r²SCAN+D3(BJ) run on Ag2Au2TeSe (Cmm2) (remark: doubtful: the cell and its end members may not have kept one structure) finished: Ag4TeSe–Au4TeSe mixing energy (P4mm endmembers as reference) = -41.17 meV/atom
rVV10 run on Ag3AuSeTe (#8) (remark: doubtful: the cell and its end members may not have kept one structure) finished: Ag4TeSe–Au4TeSe mixing energy (P4mm endmembers as reference) = -14.73 meV/atom